- K2MoOBr5 [No. 107]: PBEsol+DMFT calculated bandgap 0.98 eV
- In2GaAs2Sb [No. 8]: HISS calculated bandgap 0.45 eV
- Mg3Cd2ZnO6 [No. 38]: HSE06 hybrid DFT calculated bandgap 2.27 eV
- LiTi2As3 [P-4m2]: HSE06 hybrid DFT calculated bandgap 0.00 eV
- LiAg3 [No. 221], fixed PtAg3 cell: rev-vdW-DF2 calculated bandgap 0.00 eV
- WNi6Zn [No. 123], biaxially strained by +2% in the (001) plane: DFT-LDA calculated bandgap 0.00 eV
- CuScSe2 [P3m1]: HSE06 hybrid DFT calculated bandgap 1.72 eV
- In2Se5S [P1], -1% uniaxial strain along [001]: HSE06+D3(BJ) calculated bandgap 1.40 eV
- V6Mo3ZnSn2 [Immm], on the lattice of V6Mo3Al2Zn: HSE03 calculated bandgap 0.00 eV
- ordered Sc0.5Al0.5N [No. 166], P = 16 GPa: DD-r2SCANH calculated bandgap 1.86 eV
- MgIn2SnO6 [No. 146], under uniaxial strain of +1% in the [1-100] direction: HSE06 hybrid DFT calculated bandgap 3.42 eV
- In2AlGaSe6 [No. 1]: B1WC calculated bandgap 1.92 eV